Calculated properties

Within rev-vdW-DF2, the transition state of hydrogen in-diffusion at the (111) surface of palladium (the most weakly bound atom of an adsorbed layer of 15.1 H atoms/nm² (9 per cell), with the others left on the surface, between its most stable site on the surface and that up to 2.15 Å deep) is found to have a vibrational frequency of H in the fixed host (lower of two modes across the path) of 1497 cm⁻¹ and a vibrational frequency of H in the fixed host (higher of two modes across the path) of 1503 cm⁻¹.